DFT results

MgZnSe2 (Pmn2_1) | r2SCAN+rVV10 | calculated Eg of the non-polar reference phase: 0.91 eV
Ca4Al2Si2O11 (C2) | r2SCAN | calculated Eg of the non-polar reference phase: 5.19 eV
BaInVF6 (P3m1) | r2SCAN+U | calculated Eg of the non-polar reference phase: 1.45 eV
Na3P3O6N3H3·H2O (C2) | r2SCAN | calculated Eg of the non-polar reference phase: 5.45 eV
Ag2SbBS4 (Pmn21) | r2SCAN | calculated Eg of the non-polar reference phase: 0.71 eV